DFT results

## pristine amorphous HfO₂, (1-ethyl-1,4-cyclohexadiene)(ethylbenzene)ruthenium adsorbed, slab cell with a surface area of 1.19 nm²
transition-state theory on optB88-vdW//r2SCAN+rVV10 results
remark: not checked against measurements; one patch of a glass that a learned potential made
Arrhenius desorption activation energy of the intact molecule at 250 °C: 1.61 eV
log10 of the first-order rate constant for molecular desorption in s⁻¹ at 150 °C: -0.7
log10 of the first-order rate constant for molecular desorption in s⁻¹ at 250 °C: 3.0
log10 of the first-order rate constant for molecular desorption in s⁻¹ at 350 °C: 5.5
log10 of the first-order rate constant for molecular desorption in s⁻¹ at 450 °C: 7.3